Ba2IrRhSb2F2 (P-4m2)
functional: DFT-r2SCAN
DOS near EF (about ±0.4 eV): 0.463 states/eV per atom
energy relative to the composition-weighted average of BaRhSbF and BaIrSbF in their P4/nmm forms: -1.204 meV/atom

ordered Ta0.5Nb0.5C (I41/amd, No. 141), (101) face, 11.9 Å film
functional: r2SCAN+SOC
DOS near EF (about ±0.2 eV): 0.300 states/eV per atom